First-principles data

compound, space group, functional, volume [Å³/atom]
MoV2O6F4, "Fmm2, no. 42", r²SCAN+rVV10, 13.1
TcMnAc2O6, "Pmma, no. 51", DFT-r2SCAN, 13.4
BaTeSe, "Ima2, no. 46", DFT-r2SCAN, 35.5
Mg4CaGeAs2, "P-3m1, no. 164", DFT-r2SCAN, 23.4